Relaxed structures from a DFT study of a neutral Pb atom on Si's site in clean Si(001)-2×1, with its top layer of As

They can include metastable forms and reference structures, such as a clean host or a free molecule. Learned potentials proposed many of the starting structures, and made any amorphous part.

A slab (As16H32PbSi207), relaxed in r2SCAN+rVV10 with the first 64 atoms held:
256
Lattice="15.3748 0 0 0 15.3748 0 0 0 32.5" pbc="T T F"
H 1.133 1.922 6
H 2.711 1.922 6
H 4.977 1.922 6
H 6.554 1.922 6
H 8.82 1.922 6
H 10.398 1.922 6
H 12.664 1.922 6
H 14.242 1.922 6
H 1.133 5.766 6
H 2.711 5.766 6
H 4.977 5.766 6
H 6.554 5.766 6
H 8.82 5.766 6
H 10.398 5.766 6
H 12.664 5.766 6
H 14.242 5.766 6
H 1.133 9.609 6
H 2.711 9.609 6
H 4.977 9.609 6
H 6.554 9.609 6
H 8.82 9.609 6
H 10.398 9.609 6
H 12.664 9.609 6
H 14.242 9.609 6
H 1.133 13.453 6
H 2.711 13.453 6
H 4.977 13.453 6
H 6.554 13.453 6
H 8.82 13.453 6
H 10.398 13.453 6
H 12.664 13.453 6
H 14.242 13.453 6
Si 0 1.922 6.968
Si 3.844 1.922 6.968
Si 7.687 1.922 6.968
Si 11.531 1.922 6.968
Si 0 5.766 6.968
Si 3.844 5.766 6.968
Si 7.687 5.766 6.968
Si 11.531 5.766 6.968
Si 0 9.609 6.968
Si 3.844 9.609 6.968
Si 7.687 9.609 6.968
Si 11.531 9.609 6.968
Si 0 13.453 6.968
Si 3.844 13.453 6.968
Si 7.687 13.453 6.968
Si 11.531 13.453 6.968
Si 0 0 8.327
Si 3.844 0 8.327
Si 7.687 0 8.327
Si 11.531 0 8.327
Si 0 3.844 8.327
Si 3.844 3.844 8.327
Si 7.687 3.844 8.327
Si 11.531 3.844 8.327
Si 0 7.687 8.327
Si 3.844 7.687 8.327
Si 7.687 7.687 8.327
Si 11.531 7.687 8.327
Si 0 11.531 8.327
Si 3.844 11.531 8.327
Si 7.687 11.531 8.327
Si 11.531 11.531 8.327
Si 1.922 0 9.683
Si 5.765 0 9.692
Si 9.61 0 9.684
Si 13.453 0 9.692
Si 1.922 3.844 9.685
Si 5.755 3.827 9.677
Si 9.62 3.827 9.668
Si 13.452 3.845 9.693
Si 1.922 7.687 9.685
Si 5.768 7.687 9.692
Si 9.607 7.687 9.683
Si 13.453 7.687 9.694
Si 1.922 11.531 9.685
Si 5.755 11.547 9.677
Si 9.62 11.548 9.668
Si 13.452 11.53 9.693
Si 1.921 1.922 11.042
Si 9.61 1.918 11.045
Si 5.742 5.741 11.027
Si 9.633 5.741 11.011
Si 1.922 5.765 11.044
Si 1.922 9.609 11.044
Si 5.742 9.633 11.027
Si 9.633 9.634 11.011
Si 1.921 13.453 11.042
Si 9.61 13.457 11.045
Si 5.765 1.918 11.06
Si 13.454 1.922 11.057
Si 13.452 5.766 11.061
Si 13.452 9.609 11.061
Si 5.765 13.457 11.06
Si 13.454 13.453 11.057
Si 7.696 5.597 12.295
Si 7.696 9.778 12.295
Si 0.009 1.922 12.412
Si 3.833 1.92 12.412
Si 7.696 1.897 12.416
Si 11.524 1.92 12.412
Si 0.009 5.766 12.415
Si 3.834 5.762 12.417
Si 11.522 5.763 12.419
Si 0.009 9.609 12.415
Si 3.834 9.613 12.417
Si 11.522 9.612 12.419
Si 0.009 13.453 12.412
Si 3.833 13.455 12.412
Si 7.696 13.478 12.416
Si 11.524 13.455 12.412
Si 0.013 0 13.775
Si 3.828 0 13.776
Si 7.701 0 13.783
Si 11.518 0 13.776
Si 0.015 3.843 13.775
Si 3.826 3.84 13.776
Si 7.703 3.8 13.777
Si 11.522 3.84 13.776
Si 0.013 7.687 13.778
Si 3.781 7.687 13.779
Pb 7.706 7.688 13.793
Si 11.56 7.687 13.783
Si 0.015 11.532 13.775
Si 3.826 11.535 13.776
Si 11.522 11.535 13.776
Si 7.703 11.575 13.777
Si 5.762 0 15.111
Si 13.453 0 15.109
Si 5.762 3.845 15.107
Si 13.457 3.843 15.11
Si 13.476 7.687 15.115
Si 5.762 11.53 15.107
Si 13.457 11.532 15.111
Si 1.92 0 15.167
Si 9.612 0 15.17
Si 1.92 3.843 15.169
Si 9.616 3.845 15.167
Si 1.896 7.687 15.174
Si 5.585 7.687 15.242
Si 1.92 11.532 15.169
Si 9.616 11.529 15.167
Si 9.79 7.687 15.308
Si 1.921 1.921 16.543
Si 5.763 1.924 16.459
Si 9.613 1.923 16.543
Si 13.454 1.921 16.459
Si 5.735 5.738 16.501
Si 1.92 5.762 16.547
Si 13.456 5.762 16.464
Si 1.92 9.613 16.547
Si 5.735 9.637 16.501
Si 13.456 9.613 16.464
Si 1.921 13.454 16.543
Si 5.763 13.451 16.46
Si 9.613 13.451 16.543
Si 13.454 13.454 16.46
Si 9.642 5.737 16.588
Si 9.643 9.638 16.588
Si 3.885 1.922 17.865
Si 7.644 1.923 17.859
Si 11.579 1.921 17.865
Si 15.331 1.921 17.863
Si 3.867 5.743 17.897
Si 11.6 5.742 17.897
Si 7.644 5.768 17.866
Si 15.331 5.761 17.868
Si 3.867 9.632 17.896
Si 7.645 9.607 17.865
Si 11.6 9.632 17.897
Si 15.331 9.613 17.868
Si 3.885 13.453 17.865
Si 7.644 13.452 17.859
Si 11.579 13.453 17.865
Si 15.331 13.454 17.864
Si 3.907 0 19.223
Si 7.626 0 19.22
Si 11.599 0 19.224
Si 15.313 0 19.226
Si 3.89 3.827 19.249
Si 7.623 3.843 19.223
Si 11.61 3.827 19.249
Si 15.309 3.839 19.23
Si 3.904 7.688 19.229
Si 7.626 7.688 19.228
Si 11.603 7.687 19.23
Si 15.313 7.688 19.225
Si 3.891 11.548 19.249
Si 7.623 11.532 19.223
Si 11.61 11.548 19.249
Si 15.309 11.535 19.23
Si 1.923 0 20.457
Si 9.612 0 20.45
Si 1.909 3.833 20.473
Si 9.609 3.841 20.455
Si 1.921 7.687 20.459
Si 9.614 7.687 20.453
Si 1.909 11.542 20.473
Si 9.609 11.534 20.455
Si 5.768 0 20.707
Si 13.457 0 20.715
Si 5.765 3.84 20.713
Si 13.463 3.833 20.73
Si 5.766 7.687 20.711
Si 13.459 7.687 20.717
Si 5.765 11.535 20.713
Si 13.462 11.542 20.73
Si 1.915 1.913 21.774
Si 9.609 1.919 21.759
Si 1.919 5.765 21.763
Si 9.611 5.765 21.757
Si 1.919 9.61 21.764
Si 9.61 9.61 21.757
Si 1.915 13.462 21.773
Si 9.609 13.456 21.759
Si 5.767 1.919 22.122
Si 13.459 1.914 22.137
Si 5.766 5.765 22.12
Si 13.458 5.764 22.128
Si 5.766 9.61 22.12
Si 13.457 9.61 22.128
Si 5.768 13.456 22.122
Si 13.46 13.461 22.137
Si 0.176 1.912 23.306
Si 3.671 1.919 23.288
Si 7.863 1.919 23.284
Si 11.355 1.919 23.286
Si 0.177 5.766 23.293
Si 3.67 5.765 23.283
Si 7.864 5.766 23.281
Si 11.357 5.765 23.283
Si 0.176 9.609 23.293
Si 3.67 9.61 23.284
Si 7.863 9.609 23.281
Si 11.356 9.609 23.283
Si 0.177 13.463 23.306
Si 3.672 13.455 23.287
Si 7.863 13.457 23.285
Si 11.356 13.455 23.285
As 0.657 0 24.74
As 3.208 0 24.72
As 8.331 0 24.715
As 10.88 0 24.713
As 0.654 3.844 24.719
As 3.204 3.844 24.713
As 8.335 3.844 24.708
As 10.885 3.843 24.71
As 0.65 7.687 24.719
As 3.2 7.687 24.71
As 8.333 7.688 24.709
As 10.882 7.687 24.708
As 0.653 11.531 24.719
As 3.203 11.532 24.712
As 8.336 11.532 24.708
As 10.885 11.532 24.709
